According to LDA, ZnIn2GeN4 in I-42m has a formation enthalpy of -0.44 eV/atom.

According to PBEsol+D3(BJ), Ba3Sn5 in Cmcm, #63 ((001)-plane biaxial strain: +3%) has a calculated energy gap of 0.00 eV.

At the vdW-DF-C09 level, SrBaZrVO6 in F-43m, #216 shows a net spin moment of 0.10 Bohr magnetons per atom.

At the HSE06 level, K2Li2TiSe4 in C222, #21 shows a calculated E_g^dir of 2.805 eV and a median photon energy of the optical transitions of 6.526 eV.

At the r2SCAN level, Am2O2BrCl in P4mm, #99 shows a largest local spin magnetic moment μ_spin of 6.016 μB.

According to PBEsol, TlLiHgTe2 in I-4m2, #119 has a bulk modulus K of 29 GPa.

At the r2SCAN+rVV10 level, Si7C5Ge2 in R3m, #160 (pressure: 2 GPa) shows a cell length a of 3.013 Å, a unit cell dimension c of 68.88 Å, a calculated density of 3.696 g/cm³, an average nearest-neighbor distance ⟨d_NN⟩ of 1.949 Å, a shortest C–neighbor distance in the first coordination shell of 1.849 Å and a longest C bond length in the first coordination shell of 1.902 Å.

At the HSE06 level, Ba3ZnP2O in P4/mmm, #123 (pressure: 1.5 GPa) shows a relative change in volume ΔV/V_0 of -3.799 %.

According to revTPSS, MoNbC2 in P-6m2, #187 (pressure: 5 GPa) has an average DOS within approximately ±0.2 eV of the Fermi level of 0.417 states/eV per atom and a mean Fermi speed of 4.308 10⁵ m/s.

According to HSE06, K2SI3Br3 in Fmm2, #42 ((001)-plane biaxial strain: +1.6%) has a longest I bond length in the first coordination shell of 2.702 Å.

At the r2SCAN level, Nb2Ni7 in C2/m, #12 (under +3% shear between [100] and [010]) shows an average DOS within approximately ±0.2 eV of the Fermi level of 0.724 states/eV per atom, a strain-induced change in total energy of 3.832 meV/atom and a shear stress τ of 3.449 GPa.

According to CAM-B3LYP, CuWO3F2 in P21/m (at 16 GPa) (remark: doubtful: the step to a band edge, which was taken from another method's bands, may not hold here) has a calculated energy gap of 7.36 eV.